Q: What does rev-vdW-DF2 give for CrS2 (I-42d)?
A: The c-axis lattice parameter is 9.809 Å.

Task: estimate the PBE0@PBE result for lutetium tantalate (P-4m2, tetragonal).
Answer: calculated energy band gap 5.22 eV

Q: What does r2SCAN meta-GGA give for Si2N2O (Cmc21) (-2.4% biaxial strain in the (001) plane)?
A: The strain energy is 13.82 meV atom⁻¹ and the half-trace of the in-plane stress tensor (compression negative) is -7.578 GPa.

Task: estimate the r2SCAN+rVV10 result for 2H-YCuO2 (at 12 GPa).
Answer: calculated energy band gap 2.99 eV
In experiments on YCuO2 (phase not stated) at ambient pressure, the optical gap is 3.5 eV.

Q: What does DFT (PBEsol) give for TaW2N3 (P-62c) (+2.4% biaxial strain in the (0001) plane)?
A: The average volume per atom is 10.6 Å^3/atom.

Q: What does DFT (PBEsol) give for Mn3CoCu2Al6 (P4/mmm, tetragonal)?
A: The a is 2.804 Å, the c-axis lattice parameter is 19.11 Å, the crystallographic density D_x is 5.665 g/cm³, the avg. NN distance r_NN is 2.529 Å, the shortest center-to-vertex distance in the Al coordination polyhedron is 2.445 Å and the maximum distance from Al to its first-shell neighbors is 2.860 Å.

Task: estimate the PET-OMat-S (machine-learned potential) result for FeCo2NiB4 (Amm2) (remark: without LO-TO splitting).
Answer: highest Γ-point phonon frequency 714 cm⁻¹

Task: estimate the HSE06 hybrid DFT result for ScAlBi2 (R3m, rhombohedral).
Answer: calculated minimum vertical band gap 0.890 eV